DFT results

1. H interstitial defect in a low-density amorphous InGaZnO4 network (5.24 g cm⁻³), 168-atom supercell, sample 4: DFT-r2SCAN (remark: a learned potential made the glass; the activation energy is too high, to judge by measurements) long-range migration barrier from the deepest site (charge +1) 1.28 eV